At the HISS level, O_i near the amorphous-Al₂O₃/β-Ga₂O₃(2̄01) heterointerface (3.1 Å into the amorphous Al2O3 from interface 1, bonded to 2 Al + 1 O at charge +2, bonded to 3 Al at charge -2) (remark: one site in one model; shallow levels aren't counted; its depth differs with its charge) shows a ground-state charge q at the p-type limit (EF = VBM) of β-Ga₂O₃ of 2 e and a stable defect charge with Fermi energy at the conduction band bottom of β-Ga₂O₃ of -2 e.
At the DFT (r2SCAN) level, W on Ga's site near the interface of amorphous SiO2 on β-Ga2O3(-201) (2.6 Å into the β-Ga2O3 from interface 1) (remark: one site in one model; shallow levels aren't counted) shows a ground-state charge q at the p-type limit (EF = VBM) of β-Ga₂O₃ of 3 e and a stable defect charge with Fermi energy at the conduction band bottom of β-Ga₂O₃ of 1 e.